At the HISS level, a Si vacancy with added 2 H near the interface of HfO2/SiO2 on Si0.75Ge0.25(001) strained to Si (3.1 Å beneath interface 1 in Si0.75Ge0.25, upper (001) Si0.75Ge0.25–SiO2 interface) (remark: one site in one model; a nearby site is lower; a lower state of another sort isn't counted; not checked against measurements) shows a passivation reaction energy relative to H2 molecules, with the Fermi level at Si0.75Ge0.25 midgap (negative if exothermic) of -2.12 eV.